Computed values

Q: What does r²SCAN give for Cu2InSe2S in Cc?
A: The a-axis length is 6.888 Å, the b-axis length is 11.83 Å and the unit-cell parameter c is 6.841 Å.

Task: estimate the HSE06 result for Mo substituting for Mg in Mg3N2 in Ia-3 (1 in 24).
Answer: a-axis length 9.942 Å, ⟨d_NN⟩ (dopant site, 4-fold coordination) 2.201 Å and lattice volume change on a per-atom basis 0.703 %

Q: What does r²SCAN give for Al2MgO4 spinel?
A: The a-axis length is 8.078 Å, the mass per unit volume is 3.585 g/cm3, the avg. NN distance r_NN is 1.919 Å and the mean separation ⟨d⟩ between aluminum and its 6 closest neighbors is 1.916 Å.
As measured, it has a = 8.086 Å (spinel) and a density of 3.58 g/cm³ (spinel).

Q: What does r²SCAN give for Rb2MnF5 in P4/mmm?
A: The a-axis length is 6.021 Å and the unit-cell parameter c is 4.154 Å.
In experiments on it, a = 6.103, c = 4.14 Å (tetragonal, 298 K, X-ray diffraction).